Computed values

An isolated sheet of GeAs2STe3 was studied in LDA (remark: doubtful), where its electron affinity equals 4.3 eV. Within rev-vdW-DF2, an isolated sheet of ordered HfS0.5Se1.5 is found to have an electron affinity of 5.0 eV. Within PBEsol+SOC, an isolated sheet of Zn2NBr (ε_biax = -1% in plane) (remark: doubtful) is found to have an electron affinity of 3.7 eV. Within LDA, an isolated sheet of SnBiGaSe4 (remark: doubtful) is found to have an electron affinity of 5.2 eV.